Calculations on interstitial H near the interface of amorphous Al2O3 on SnO(001) (0.0 Å into SnO off interface 1, relaxed to 1 O bond(s) at charge +1 and to 1 Sn bond(s) at charge -1) with HISS (remark: one site in one model; a metastable level in HSE06; includes a wider rearrangement of the stack; the H stays a proton, with its electrons on the stack's own atoms; the same calculation in HSE06 missed its lab check) yield a (0/-1) charge transition level above the VBM of SnO of 0.04 eV.